DFT results

Q: What does r2SCAN + dilute-defect thermodynamics give for RhAl in Pm-3m (0.2 at.% excess Rh) (remark: this method missed its lab check on diffusion in compounds; a lower path may exist)?
A: The effective activation energy for diffusion via the Al interstitial at 300 °C (formation + migration) is 9.07 eV.